{"compound": "Ba₅Nb₂O₁₁", "space_group": "Cm, #8", "method": "r2SCANh", "calculated minimum direct band gap [eV]": 4.18, "volumetric mass density [g/cm3]": 6.11}
{"compound": "Ba₃O₉Sc₄", "space_group": "R3̄, #148", "method": "HSE06", "calculated minimum direct band gap [eV]": 5.32}